{"compound": "monoclinic AgRhTe4 (silver rhodium telluride)", "space_group": "P21/c, monoclinic", "method": "r²SCAN", "formation energy per atom [eV per atom]": -0.26}